formula, symmetry, system, method, remark, net spin moment [μ_B/atom]
Sr2UCu2S5, C2/m, "(010) surface plane, 7.8 Å film", hybrid DFT (HSE06), -, 0.20
Nb6Mn5Ru, Immm, "(001) surface plane, 6.5 Å film", hybrid DFT (HSE06), -, 0.73
Rh8Co, I4/mmm, -, HISS, not the ground state, 0.89
Cr2AsPS8, Cm, -, DFT (r2SCAN), -, 0.50
MnRh3Ga2, P-3m1, -, HSEsol, -, 0.80
UAuSn, P63/mmc, -, PBEsol+SOC, -, 0.82
OsO2Cl2, I4/mmm, "two-dimensional crystal, 1 layer", HSE06+D3(BJ), doubtful, 0.23
Eu2PI, R-3m, "(11-20) surface, 6.4 Å film", hybrid DFT (HSE06), -, 3.50
FeCo3, I4/mmm, "(100) surface plane, 3.5 Å film", DFT-PBEsol, -, 2.03
WFeIr2, I4/mmm, "(100) surface plane, 5.7 Å film", DFT-PBEsol, -, 0.59
Zr3VSe8, R-3m, "two-dimensional crystal, 1 layer", rVV10, -, 0.10
MnTiVS4, Cm, "(010) surface plane, 8.1 Å film", DFT (r2SCAN), -, 0.98
Mn3Ge, P63/mmc, "(10-11) surface plane, 6.0 Å film", HISS, -, 2.88
CoNi2Sn4, C2/m, "(110) surface, 3.8 Å film", DFT-PBEsol, doubtful, 0.29
Fe5Si, P4/mmm, -, DFT-PBEsol, doubtful: it relaxed to a cell whose proportions differ from the given one's by over 8%, 1.48
ZrMnRh2, Fm-3m, "(110) surface plane, 6.6 Å film", hybrid DFT (HSE06), -, 1.15
ZrTiNb2I12, C2/m, -, HSE06+D3(BJ), -, 0.25
Ni10HgAu, C2/m, -, AM05, -, 0.40
cubic SmH2, -, -, PBEsol+SOC, -, 1.95
Fe2Ir2Mn2AlGa, P-4m2, -, DFT-PBEsol, -, 1.47
NiTaO4, I41md, "(110) surface plane, 4.6 Å film", DFT-PBEsol, -, 0.17
SrMnRhGe2, -, "(100) film, about 8 Å thick, with Fe for the outermost Mn", HISS, -, 0.59
FeNi5, P4/mmm, -, DFT (LDA), -, 0.91
VMnRuZn, F-43m, "(110) surface plane, 8.3 Å film", r2SCAN+rVV10, doubtful, 0.63
FeNi2, I4/mmm, "(110) surface, 3.5 Å film", WC, -, 1.45
CoPt2Pd, R-3m, "(11-20) surface plane, 4.1 Å film", WC, -, 0.87
Ti2FeCoSb2, I-42d, "(110) surface plane, 6.2 Å film", WC, -, 0.18
CaCoF4, I41/a, "(001) surface, 5.5 Å film", DFT (LDA), -, 0.50
VGeO4, I41md, "(110) surface plane, 4.4 Å film", DFT (r2SCAN), -, 0.17
MnCoGe, P-62m, "(10-10) surface, 5.3 Å film", DFT-PBEsol, -, 1.40
MnCu2Al Heusler alloy, Fm-3m, "(110) surface, 4.1 Å film", r2SCAN+SOC, -, 1.11
MnFeCo3PtNi2, P2/m, -, DFT-PBEsol, doubtful: it relaxed to a cell whose proportions differ from the given one's by over 8%, 1.47